Simulation summary

Task: estimate the PET-MAD-S 1.6 (machine-learned potential) result for Sn substituting for Ga in InGaAl2Sb4 (space group #38) (substitution level 1/4).
Answer: substitution energy 0.5 eV

Task: estimate the r2SCAN+SOC result for a silver substitutional on iridium (next to 3 Ga and 6 Th) in ThIrGa (space group P31m) (1 in every 9 substituted) (remark: doubtful: it includes the strain energy of another functional's geometry).
Answer: substitution energy 1.8 eV

Task: estimate the LDA result for O substituting for N in LiCa3MgB3N6 (space group R-3m) (1 in 12) (remark: doubtful: it includes the strain energy of another functional's geometry).
Answer: substitution energy -1.6 eV

Q: What does LDA give for an antimony substitutional on sulfur (site 1 of 3) in ZnS (space group R3m) (1 in every 12 substituted)?
A: The substitution energy is 3.3 eV.

Task: estimate the PBE+D3(BJ) result for a chlorine substitutional on sulfur (site 1 of 2) in SnSTe (space group P3m1) (1 in every 8 substituted).
Answer: substitution energy -0.4 eV

Task: estimate the PW91 result for a niobium substitutional on molybdenum in MoWO<sub>6</sub> (space group P4mm) (1 in every 4 substituted).
Answer: substitution energy -1.0 eV

Task: estimate the r2SCAN+rVV10 result for a tantalum substitutional on niobium (next to 4 S and 2 Se) in NbWSSe<sub>3</sub> (space group Pmm2) (1 in every 4 substituted) (remark: doubtful: the cells may differ in a second way, such as a distortion that only some of them made, so their differences needn't come from the stated change).
Answer: substitution energy 0.1 eV

Task: estimate the PET-OMat-S (machine-learned potential) result for a cadmium substitutional on gold in L12 AuCu<sub>3</sub> (1 in every 8 substituted).
Answer: substitution energy 0.5 eV

Q: What does PBE give for a rhenium substitutional on tungsten (site 2 of 2) in WMoSi<sub>4</sub> (space group P2) (1 in every 6 substituted) (remark: doubtful: it includes the strain energy of another functional's geometry)?
A: The substitution energy is 0.6 eV.

Q: What does PBEsol give for Mo substituting for Nb in Li2TaNbO6 (space group R3) (1 in 4)?
A: The substitution energy is 3.3 eV.

Task: estimate the PBEsol result for a manganese substitutional on aluminum (site 2 of 3) in GaAlN<sub>2</sub> (space group P3m1) (1 in every 12 substituted).
Answer: substitution energy 3.7 eV

Q: What does PET-OMat-S (machine-learned potential) give for a tin substitutional on titanium (site 1 of 2) in Zr<sub>2</sub>Ti<sub>3</sub>N<sub>5</sub> (space group R-3m) (1 in every 12 substituted)?
A: The substitution energy is 6.3 eV.